Simulation summary

| crystal | case | method | remark | result |
|---|---|---|---|---|
| m-zirconium dioxide | N incorporated on the O sublattice next to Nb incorporated on the Zr sublattice, in its lowest form at each charge | r2SCAN | the supercell may bias an open shell's anisotropy; not checked against measurements | strain derivative of the defect formation energy, dE_f/dε, for biaxial tension in the (001) plane, q = -1, E_F at the VBM -4 meV/%; slope of defect formation energy vs. tensile strain, uniaxial stress along [100], charge -1, Fermi level at the valence band edge -40 meV/% |
| perovskite (SrTiO₃)_8 cell with In occupying 1 and Nb occupying 1 of the Ti positions | lowest arrangement found, stress-free, space group P1 | r2SCAN+rVV10 | not checked against measurements | ECoN(Ti) 5.7; max. Ti displacement from ideal site 0.13 Å; average distance from Nb to its bonded neighbors 1.971 Å; d_min of Nb bonds 1.919 Å; ECoN(Nb) 5.9; max. Nb displacement from ideal site 0.05 Å |